Relaxed structures from a DFT study of a recoiling N atom in BN (F-43m); bonded to 4 B, 184-atom cell at 0 K, 29° from pointing at a bonded neighbour, on a line that passes 0.8 Å from the B atom 1.4 Å ahead

They can include metastable forms, forms that only their symmetry keeps from distorting, and reference structures, such as a clean host or a free molecule. Many lattices were held, and may come from another functional. Learned potentials proposed many of the starting structures, and made any amorphous part.

A supercell after a recoil (92 B and 92 N atoms), relaxed in r2SCAN:
184
Lattice="-9.0221 3.6089 5.4133 1.8044 1.8044 10.8266 0 10.8266 3.6089" pbc="T T T"
B 0.025 1.732 1.772
N -0.892 0.809 2.634
N -2.72 2.611 2.654
N -0.92 4.414 2.655
B -1.819 1.716 3.549
B -0.04 7.125 3.526
B -3.622 3.517 3.562
B -0.018 3.522 3.563
B -1.829 5.314 3.555
N -4.518 2.624 4.472
N -0.92 2.616 4.455
N -2.72 4.419 4.465
N -6.232 4.511 4.506
N -4.504 6.247 4.472
N -0.921 6.223 4.458
N -2.738 8.019 4.461
N -0.959 9.821 4.475
B -0.013 8.948 5.34
B -0.03 1.708 5.355
B -1.821 3.518 5.364
B -5.368 3.551 5.402
B -3.604 5.336 5.375
B -0.019 5.324 5.361
B -7.169 5.38 5.397
B -5.413 7.144 5.372
B -1.817 7.128 5.361
B -3.628 8.933 5.364
B -1.825 10.734 5.36
N -2.728 2.619 6.264
N 0.878 2.61 6.266
N -4.493 4.442 6.292
N -0.919 4.42 6.265
N -6.315 6.245 6.293
N -2.713 6.232 6.271
N -4.526 8.038 6.273
N -0.913 8.034 6.254
N -6.34 9.838 6.271
N -2.729 9.835 6.264
N -4.532 11.639 6.266
B -7.161 3.54 7.232
B -3.607 3.526 7.186
B -0.02 3.513 7.166
B -5.41 5.339 7.19
B -1.815 5.325 7.172
B -7.228 7.139 7.182
B -3.621 7.134 7.173
B -0.017 7.126 7.156
B -5.435 8.939 7.173
B -1.822 8.931 7.157
B -7.256 10.743 7.174
B -3.635 10.736 7.161
B -0.012 10.739 7.156
B -5.427 12.544 7.177
N -0.924 9.829 8.049
N -2.733 11.636 8.049
N -0.945 2.614 8.053
N -6.312 4.44 8.096
N -2.717 4.425 8.08
N 0.887 4.411 8.072
N -8.125 6.228 8.076
N -4.521 6.233 8.083
N -0.917 6.222 8.066
N -6.333 8.036 8.079
N -2.724 8.028 8.067
N 0.885 8.023 8.052
N -8.145 9.833 8.066
N -4.532 9.833 8.07
N -6.32 11.648 8.085
N -7.711 13.701 8.358
B -0.027 8.916 8.949
B -1.846 10.731 8.941
B -5.41 3.517 8.998
B -1.825 3.517 8.976
B -7.228 5.33 8.989
B -3.623 5.325 8.984
B -0.017 5.313 8.969
B -5.432 7.131 8.983
B -1.825 7.12 8.968
B -7.24 8.936 8.975
B -3.633 8.928 8.968
B -5.428 10.734 8.975
B -3.625 12.542 8.971
B -7.099 12.583 9.077
N 0.861 9.806 9.84
N -0.972 11.627 9.822
N 0.83 2.649 9.864
N -8.138 4.419 9.873
N -4.525 4.42 9.89
N -0.926 4.421 9.877
N -6.333 6.226 9.886
N -2.729 6.221 9.878
N 0.887 6.208 9.866
N -8.139 8.03 9.876
N -4.535 8.026 9.878
N -0.929 8.012 9.86
N -6.336 9.836 9.876
N -2.738 9.823 9.859
N -4.518 11.638 9.88
N -8.131 11.671 9.855
N -6.23 13.474 9.971
B -0.104 10.707 10.696
B -3.628 3.514 10.79
B -0.026 3.521 10.777
B -5.437 5.318 10.792
B -1.828 5.315 10.776
B -7.239 7.123 10.785
B -3.638 7.118 10.782
B -0.025 7.103 10.762
B -5.436 8.926 10.78
B -1.847 8.91 10.76
B -7.238 10.743 10.77
B -3.628 10.728 10.773
B -5.378 12.546 10.825
B -1.842 12.534 10.758
N 0.735 11.582 11.54
N -0.968 9.797 11.648
N -6.345 4.409 11.687
N -2.727 4.415 11.685
N 0.912 4.401 11.678
N -4.538 6.216 11.691
N -0.922 6.204 11.673
N -6.336 8.02 11.687
N -2.741 8.01 11.674
N 0.864 7.993 11.656
N -8.136 9.834 11.673
N -4.532 9.827 11.679
N -6.323 11.637 11.685
N -2.729 11.63 11.674
N -4.495 13.445 11.714
N -8.126 13.474 11.654
B 1.563 10.541 12.394
B -0.07 12.516 12.526
B -1.824 3.513 12.582
B -7.265 5.283 12.589
B -3.63 5.314 12.591
B -0.013 5.312 12.581
B -5.439 7.113 12.6
B -1.84 7.099 12.579
B 1.779 7.12 12.573
B -7.237 8.921 12.582
B -3.633 8.923 12.58
B -0.092 8.853 12.559
B -5.428 10.726 12.586
B -1.838 10.716 12.564
B -7.225 12.538 12.575
B -3.612 12.536 12.597
N 0.757 9.7 13.438
N -4.522 4.427 13.507
N -6.328 6.202 13.528
N -2.726 6.216 13.489
N -4.524 8.027 13.493
N -0.962 7.983 13.475
N -6.331 9.817 13.487
N -2.731 9.825 13.481
N -4.526 11.632 13.489
N -0.936 11.62 13.469
N -6.33 13.439 13.484
N -2.719 13.438 13.495
B 1.553 12.353 14.177
B -7.236 7.107 14.403
B -3.582 7.166 14.402
B -5.422 8.921 14.395
B -1.825 8.925 14.384
B -7.235 10.719 14.374
B -3.626 10.732 14.388
B -0.058 10.686 14.363
B -5.432 12.533 14.389
B -1.822 12.534 14.386
B -7.246 14.333 14.384
B -5.293 5.416 14.455
N -6.324 8.004 15.324
N -4.526 9.83 15.296
N -6.338 11.616 15.271
N -2.727 11.636 15.29
N -4.536 13.442 15.298
N -0.921 13.44 15.29
B -7.23 8.921 16.195
B -5.434 10.733 16.192
B -7.253 12.499 16.153
B -3.634 12.543 16.194
B -5.455 14.345 16.207
N -6.331 9.83 17.095
N -6.367 13.392 17.051
N -7.034 15.097 18.643
